Simulation summary

- CsTbZnSe3 [#63]: r2SCAN+rVV10 shear modulus 19 GPa, Young's modulus 47 GPa
- BaGeSi3O9 [#188]: r2SCAN+rVV10 shear modulus 70 GPa, Young's modulus 181 GPa
- Li2C2O4 [P21/c]: r2SCAN+rVV10 shear modulus 31 GPa, Young's modulus 77 GPa
- spinel magnesium orthogermanate: r2SCAN shear modulus 109 GPa, Young's modulus 272 GPa; vs lab value: shear modulus 110 GPa (spinel, single crystal, 298 K)